Simulation summary

With HSE06, we obtain for FeNb2V3 (space group R-3m, rhombohedral) (-1.5% (0001) biaxial strain) a lowest zone-center optical phonon frequency (negative if imaginary) of 140.7 cm⁻¹.
Calculations on sudovikovite (PtSe2) ([11-20] axis strained uniaxially by +0.5%) with LDA (remark: doubtful: it relaxed to a cell whose proportions differ from the given one's by over 8%) yield a theoretical band gap of 0.00 eV. Experiment gives PtSe2 (1T, P-3m1) a band gap of 0.62 eV (film, bilayer, scanning tunneling spectroscopy).
Calculations on SeTeZr (space group C2/m, monoclinic) with HSE06 (remark: doubtful) yield a theoretical band gap of 0.22 eV.
With r²SCAN, we obtain for B6MgY2 (space group P6/mmm, hexagonal) a DOS within ~0.2 eV of EF of 0.290 states/eV per atom.
Calculations on Ge6TaV2 (space group C222, orthorhombic) with r²SCAN yield a cell volume per atom of 15.0 Å³ per atom.
With LAK, we obtain for HfOV2 (space group Cmmm, orthorhombic) a DOS within ~0.2 eV of EF of 0.635 states/eV per atom, a mean Fermi speed of 3.110 10⁵ m/s, a spin polarisation in the vicinity of the Fermi level of 17.21 % and a largest local spin magnetic moment μ_spin of 0.710 μB.
Calculations on O12Sc5WY (space group P1, triclinic) with r2SCAN+rVV10 yield an enthalpy of mixing ΔH_mix from the R-3 end members Sc6WO12 and Y6WO12 of 7.933 meV/atom.
Calculations on InMgRhTi (space group F-43m, cubic) with PBEsol yield an elastic constant C44 of 69.35 GPa and a Voigt-Reuss-Hill Poisson ratio ν_VRH of 0.366.
Calculations on AuNaS (space group Cmcm, orthorhombic) with PET-OMat-S (machine-learned potential) yield a cell volume per atom of 24.3 Å³ per atom.
Calculations on CH4 (space group I-43m, cubic) (external pressure of 0.5 GPa) with HSE06+D3 yield an average nearest-neighbor distance ⟨dNN⟩ of 1.088 Å, a minimum first-shell distance around C of 1.088 Å and a longest C–X distance (X = first-shell neighbor) of 1.088 Å.
With r²SCAN, we obtain for As2BeMgP2Sn2 (space group P1, triclinic) (+1% (001) biaxial strain) (remark: without LO-TO splitting) a highest Γ-point phonon frequency of 508 cm⁻¹.
Calculations on Ba2CaS3 (space group P-3m1, trigonal) with PET-OMat-S (machine-learned potential) yield a cell volume per atom of 30.0 Å³ per atom.
Calculations on AlGa3N3Sb (space group Cm, monoclinic) (+2.4% (001) biaxial strain) with PET-OMat-S (machine-learned potential) yield a cell volume per atom of 15.3 Å³ per atom.
With OFR2, we obtain for PtSi2V2 (space group P4/mbm, tetragonal) a theoretical band gap of 0.00 eV.
With PBEsol+D4, we obtain for Ag2CsRbS2 (space group P4mm, tetragonal) a Debye temperature from elastic constants of 186.0 K.
Calculations on La2Au3Cu (space group Pmm2) with MACE-MPA-0 (machine-learned potential) yield a formation energy of -0.71 eV per atom.